First-principles data

[r2SCAN+rVV10] free-standing (-111) slab of monoclinic (P21/c) HfO2 with 5 cation layers, clean film held at +3% biaxial lattice strain (remark: not checked against measurements): effective coordination number in cation layer 1 (counted from the surface, mean of both faces) = 5.6, effective coordination number in cation layer 2 (counted from the surface, mean of both faces) = 6.6, effective coordination number in cation layer 3 (counted from the surface, mean of both faces) = 6.6
[r2SCAN+rVV10] a free-standing (100) film of 6 cation layers cut from polar orthorhombic (Pca21) Hf0.5Zr0.5O2, polar axis c, Hf and Zr in alternate planes, at +1.5% biaxial strain, bare (remark: not checked against measurements; it may have no barrier to the lower form; only metastable): effective coordination number in cation layer 1 (counted from the polarization's positive face) = 4.8, effective coordination number in cation layer 2 (counted from the polarization's positive face) = 6.0, effective coordination number in cation layer 3 (counted from the polarization's positive face) = 6.4, effective coordination number in cation layer 4 (counted from the polarization's positive face) = 6.4, effective coordination number in cation layer 5 (counted from the polarization's positive face) = 6.1, effective coordination number in cation layer 6 (counted from the polarization's positive face) = 4.8
[r2SCAN+rVV10] freestanding (100)-oriented tetragonal ZrO2 (P42/nmc) thin film with a thickness of 8 cation layers, orientation given for a 3.6 × 3.6 × 5.2 Å bulk cell, each surface carrying 1 adsorbed HF per 37 Å² (remark: not checked against measurements): effective coordination number in cation layer 1 (counted from the surface, mean of both faces) = 5.7, effective coordination number in cation layer 2 (counted from the surface, mean of both faces) = 6.9, effective coordination number in cation layer 3 (counted from the surface, mean of both faces) = 6.5, effective coordination number in cation layer 4 (counted from the surface, mean of both faces) = 6.6